Crystal & Symmetry & System & Theory & Remark & Density of states within about 0.2 eV of the Fermi level [states/eV per atom] \\
\hline
trigonal Br1 Sb1 Sn1 & P3m1 & - & r2SCAN+D3(BJ) & doubtful & 0.172 \\
monoclinic Mo1 Re1 S4 & Cm & (100) biaxial strain, ε = +0.5% & optB88-vdW & - & 0.462 \\